First-principles data

ωB97X-D3(BJ) gives the TS of the ligand exchange Ta(CH3)3Cl2(g) + SiCl(CH3)3(g) → Ta(CH3)2Cl3(g) + Si(CH3)4(g) (via the spin-singlet route) a r_Si–C (forming bond) of 2.40 Å and a Mayer bond order between the bond-forming Si and C atoms of 0.39. ωB97X-D3(BJ) gives an intermediate of the gas-phase reaction MoH2Cp2 + Si(CH3)(OSiH3)3 → MoH2(CH3)Cp + Si(OSiH3)3(cyclo[CHCHCHCHCH]) (singlet, whose only reacting bonds are the old Mo-C and the new Mo-C; second reactant: a molecular model of a methyl; surface modeled: a low-k organosilicate) a r(Si–C) for the bond made in the reaction of 2.89 Å and a MBO(Si–C) for the bond formed during the reaction of 0.07. B3LYP-D4/C-PCM predicts that the second intermediate in the aqueous cleavage of the Si-C bond of SiF3-CH2Si(OH)3 (a cluster model of SiC or SiCO) by HF2⁻ (3 further explicit waters, etchant at 1 mol/L, associative path; at this point: adduct) has a r(Si–C_leaving) of 1.942 Å. B3LYP-D4/C-PCM gives the intermediate of NH2O⁻-mediated Si-C bond cleavage in Si(OSiH3)(OH)2-CH3, a cluster model of low-k organosilicate glass, in aqueous solution (3 further explicit waters, etchant at 1 mol/L, associative path; at this point: adduct) a r(Si–C_leaving) of 1.882 Å. ωB97X-D3(BJ) predicts that the reaction of SiH(CH3)3 with H2 to form SiH2(CH3)2 and CH4 in the gas phase has a Si–C interatomic distance for the bond that reacts in the first reactant of 1.87 Å, a Mayer bond order in reactant 1 of the Si–C bond involved in the reaction of 1.11, a Hirshfeld charge q_Si in reactant 1 of 0.36 e, a hydrogen-hydrogen internuclear separation in the reacting bond of the second reactant of 0.76 Å and a Mayer bond order of the reacting H–H bond in the second reactant of 1.00. B3LYP-D4/C-PCM gives the intermediate of HF2⁻-mediated Si-C bond cleavage in Si(OH)3-CH3, a cluster model of low-k organosilicate glass, in aqueous solution (6 further explicit waters, etchant at 1 mol/L, associative path; at this point: adduct) a r(Si–C_leaving) of 1.872 Å, a Si–F distance to the incoming group of 1.748 Å and an angle of the new bond relative to the bond to the leaving group of 93 °. B3LYP-D4/C-PCM predicts that aqueous SiF3-C≡CH (initial state, bond at the dash not yet attacked) has a r(Si–C_leaving) of 1.778 Å. ωB97X-D3(BJ) predicts that the reactant complex of the gas-phase ligand exchange AlH(CH3)2 + Si(CH3)3(N(CH3)2) → AlH(N(CH3)2)(CH3) + Si(CH3)4 (spin singlet) has a r(Si–C) for the bond made in the reaction of 4.09 Å and a MBO(Si–C) for the bond formed during the reaction of 0.00. B3LYP-D4/C-PCM predicts that the second transition state in the aqueous cleavage of the Si-C bond of SiF3-CH=CH2 (a cluster model of a low-k film, as made or after a plasma) by F⁻ (3 further explicit waters, etchant at 1 mol/L, associative path; at this point: Si-O forms) has a r(Si–C_leaving) of 1.865 Å, an imag. freq. (abs. value) of 46 cm⁻¹, a length of the partially formed Si-O bond of 2.770 Å and an angle of the bond being formed to the leaving-group bond of 179 °. ωB97X-D3(BJ) gives the transition state of the gas-phase ligand exchange Rh(CH2CHCH2)(CO)2 + SiCl(CH3)3 → RhCl(CO)2 + Si(CH2CHCH2)(CH3)3 (singlet path, step 1 of 2) a r(Si–C) for the bond made in the reaction of 3.50 Å and a MBO(Si–C) for the bond formed during the reaction of 0.03. B3LYP-D4/C-PCM predicts that the intermediate in the aqueous cleavage of the Si-C bond of Si(OH)3-CH2SiH3 (a cluster model of SiC or SiCO) by water (6 further explicit waters, in pure water, associative path; at this point: adduct) has a r(Si–C_leaving) of 1.870 Å. B3LYP-D4/C-PCM gives the second transition state in the aqueous oxidation of the Si-C bond of Si(OH)F2-CH3 (a cluster model of a low-k organosilicate) by H2O2 with F⁻ (3 further explicit waters, etchant at 1 mol/L, its parts already together, multistep oxidation; at this point: C-O forms, Si-C breaks, O-O breaks and H transfer) a r(Si–C_leaving) of 2.021 Å and an imag. freq. (abs. value) of 632 cm⁻¹. B3LYP-D4/C-PCM predicts that the intermediate in the aqueous cleavage of the Si-C bond of Si(OH)F2-CH2SiH3 (a cluster model of SiC or SiCO) by H3PO4 (3 further explicit waters, etchant at 1 mol/L, associative path; at this point: adduct) has a r(Si–C_leaving) of 1.860 Å. ωB97X-D3(BJ) predicts that the transition state of the gas-phase ligand exchange Ru(CH2CHCH2)2(cod) + SiH2Cl2 → Ru(CH2CHCH2)(cod)Cl + SiH2ClCH2CHCH2 (singlet path; cod: 1,5-cyclooctadiene) has a r_Si–C (forming bond) of 2.22 Å and a Mayer bond order between the bond-forming Si and C atoms of 0.58.